Ga4InCuTe8 [P-42m]; r2SCAN+rVV10; vibrational free energy (50 K): 22 meV/atom; vibrational free energy (100 K): 15 meV/atom; vibrational free energy (200 K): -12 meV/atom; vibrational free energy (298 K): -50 meV/atom; vibrational free energy (600 K): -212 meV/atom; vibrational free energy (1000 K): -486 meV/atom
Ni2CaSi [P6_3/mmc]; r2SCAN; vibrational free energy (50 K): 38 meV/atom; vibrational free energy (100 K): 35 meV/atom; vibrational free energy (200 K): 20 meV/atom; vibrational free energy (298 K): -5 meV/atom; vibrational free energy (600 K): -124 meV/atom; vibrational free energy (1000 K): -341 meV/atom
Be4TeO7 [F-43m]; r2SCAN; vibrational free energy (50 K): 105 meV/atom; vibrational free energy (100 K): 104 meV/atom; vibrational free energy (200 K): 101 meV/atom; vibrational free energy (298 K): 93 meV/atom; vibrational free energy (600 K): 42 meV/atom; vibrational free energy (1000 K): -77 meV/atom
BiAsO3 [P2_1/c]; r2SCAN; vibrational free energy (50 K): 56 meV/atom; vibrational free energy (100 K): 52 meV/atom; vibrational free energy (200 K): 37 meV/atom; vibrational free energy (298 K): 13 meV/atom; vibrational free energy (600 K): -97 meV/atom; vibrational free energy (1000 K): -299 meV/atom
Ca2CoB2O6 [C2/m]; r2SCAN+U; vibrational free energy (50 K): 89 meV/atom; vibrational free energy (100 K): 87 meV/atom; vibrational free energy (200 K): 80 meV/atom; vibrational free energy (298 K): 65 meV/atom; vibrational free energy (600 K): -12 meV/atom; vibrational free energy (1000 K): -166 meV/atom
YLa4N5 [I4]; r2SCAN; vibrational free energy (50 K): 41 meV/atom; vibrational free energy (100 K): 38 meV/atom; vibrational free energy (200 K): 23 meV/atom; vibrational free energy (298 K): -2 meV/atom; vibrational free energy (600 K): -120 meV/atom; vibrational free energy (1000 K): -334 meV/atom
TaSr3P3O [Pnma]; r2SCAN+rVV10; vibrational free energy (50 K): 39 meV/atom; vibrational free energy (100 K): 35 meV/atom; vibrational free energy (200 K): 18 meV/atom; vibrational free energy (298 K): -10 meV/atom; vibrational free energy (600 K): -136 meV/atom; vibrational free energy (1000 K): -361 meV/atom
PtBiSbO6 [P-31c]; r2SCAN; vibrational free energy (50 K): 66 meV/atom; vibrational free energy (100 K): 64 meV/atom; vibrational free energy (200 K): 54 meV/atom; vibrational free energy (298 K): 36 meV/atom; vibrational free energy (600 K): -53 meV/atom; vibrational free energy (1000 K): -227 meV/atom
paramontroseite VO2; r2SCAN+U; vibrational free energy (50 K): 75 meV/atom; vibrational free energy (100 K): 75 meV/atom; vibrational free energy (200 K): 69 meV/atom; vibrational free energy (298 K): 56 meV/atom; vibrational free energy (600 K): -16 meV/atom; vibrational free energy (1000 K): -167 meV/atom
RuSnCrO6 [P4_2nm]; r2SCAN+U; vibrational free energy (50 K): 74 meV/atom; vibrational free energy (100 K): 73 meV/atom; vibrational free energy (200 K): 66 meV/atom; vibrational free energy (298 K): 53 meV/atom; vibrational free energy (600 K): -22 meV/atom; vibrational free energy (1000 K): -176 meV/atom
KAg2IrCl6 [R-3]; r2SCAN+rVV10; vibrational free energy (50 K): 27 meV/atom; vibrational free energy (100 K): 21 meV/atom; vibrational free energy (200 K): -4 meV/atom; vibrational free energy (298 K): -40 meV/atom; vibrational free energy (600 K): -192 meV/atom; vibrational free energy (1000 K): -453 meV/atom
Sb2S3 [C2/m]; r2SCAN+rVV10; vibrational free energy (50 K): 31 meV/atom; vibrational free energy (100 K): 26 meV/atom; vibrational free energy (200 K): 4 meV/atom; vibrational free energy (298 K): -28 meV/atom; vibrational free energy (600 K): -168 meV/atom; vibrational free energy (1000 K): -414 meV/atom